Simulation summary

PBE gives zinc-blende GeC in F-43m (-1% biaxial strain parallel to (001)) an energy difference ΔE with respect to the unstrained lattice of 2.744 meV/atom and an avg. in-plane stress (+ = tension) of -3.581 GPa. LDA predicts that ZrTiO4 in Cmmm (+1.6% biaxial strain in the (100) plane, other dimensions held) has an energy difference ΔE with respect to the unstrained lattice of 10.66 meV/atom and an avg. in-plane stress (+ = tension) of 9.149 GPa. PBE predicts that cubic AlAs (-1% biaxial strain parallel to (001)) has an energy difference ΔE with respect to the unstrained lattice of 1.637 meV/atom and an avg. in-plane stress (+ = tension) of -1.101 GPa. PET-MAD-S 1.6+D3(BJ) (machine-learned potential) predicts that ordered GaSe0.5S0.5 in P63mc ((0001) biaxial strain, ε_∥ = -1.5%, ε_⊥ = 0) has an energy difference ΔE with respect to the unstrained lattice of 4.696 meV/atom and an avg. in-plane stress (+ = tension) of -2.276 GPa. PBE+D3(BJ) predicts that ordered Sn0.5Ge0.5S0.25Se1.75 in Cm (uniaxial strain ε = +1% along [001]) has an energy difference ΔE with respect to the unstrained lattice of 0.701 meV/atom and a σ (uniaxial, tension positive) of 0.988 GPa. PET-OMat-S (machine-learned potential) gives Cu2ZnSiS4 in Pmn21 (-1.2% biaxial strain parallel to (001)) an energy difference ΔE with respect to the unstrained lattice of 2.688 meV/atom and an avg. in-plane stress (+ = tension) of -1.977 GPa. r2SCAN predicts that AuSi2N3 in Cmc21 (+1.2% biaxial strain in the (100) plane) has an energy difference ΔE with respect to the unstrained lattice of 3.313 meV/atom and an avg. in-plane stress (+ = tension) of 4.221 GPa. PBEsol predicts that a two-dimensional crystal of PbO (uniaxial strain ε_yy = -1.5%, y in-plane and ⊥ shortest lattice vector) has an energy difference ΔE with respect to the unstrained lattice of -0.071 meV/atom and a uniaxial membrane stress (negative in compression) of 0.021 N/m. PET-MAD-S 1.6 (machine-learned potential) gives Nb5VN3 in Cm (-1.5% biaxial strain parallel to (001)) an energy difference ΔE with respect to the unstrained lattice of 5.241 meV/atom and an avg. in-plane stress (+ = tension) of -4.422 GPa. PET-OMat-S (machine-learned potential) gives RuIr4Co3 in P2 ([001]–[010] shear strain: +6.75%) an energy difference ΔE with respect to the unstrained lattice of 31.70 meV/atom and a shear stress τ of 11.35 GPa. PET-OMat-S+D3(BJ) (machine-learned potential) predicts that Mg2SiO4 in P-3m1 (-1.5% biaxial strain parallel to (10-10)) has an energy difference ΔE with respect to the unstrained lattice of 4.032 meV/atom and an avg. in-plane stress (+ = tension) of -4.179 GPa. PET-OMat-S (machine-learned potential) gives ordered CoGe0.25Si0.75 in R3 ([11-20]–[0001] shear strain: +3.38%) an energy difference ΔE with respect to the unstrained lattice of 3.951 meV/atom and a shear stress τ of 3.315 GPa. PET-OMAD-S+D3(BJ) (machine-learned potential) gives Ba2ZrPbO6 in P4/mmm (uniaxial strain ε = -3% along [001]) an energy difference ΔE with respect to the unstrained lattice of 11.35 meV/atom and a σ (uniaxial, tension positive) of -8.491 GPa. r2SCAN gives In3Al3N5P in P3m1 ((0001) biaxial strain, ε_∥ = +2.4%, ε_⊥ = 0) (remark: doubtful) an energy difference ΔE with respect to the unstrained lattice of 13.90 meV/atom. PBE predicts that Si5C3Ge2 in I-4m2 (uniaxial strain ε = +3.6% along [001]) (remark: doubtful) has an energy difference ΔE with respect to the unstrained lattice of 8.469 meV/atom. LDA gives NaCl-type SrTe (uniaxially strained by +2.4% along [001], zero transverse strain) an energy difference ΔE with respect to the unstrained lattice of 5.319 meV/atom and a σ (uniaxial, tension positive) of 2.001 GPa.